crystal & symmetry & theory & result \\
\hline
NaCu3Te2 (sodium copper telluride) & R-3m, rhombohedral & DFT-r2SCAN & powder SHG coefficient 0.00 pm/V; maximum second-order NLO coefficient d for co-polarized fundamental and SH waves 0.00 pm/V \\
MgZnTe2 (magnesium zinc telluride) & Pmc2_1, orthorhombic & DFT-r2SCAN & powder SHG coefficient 13.1 pm/V; maximum second-order NLO coefficient d for co-polarized fundamental and SH waves 27.0 pm/V; Miller coefficient 0.095 pm/V \\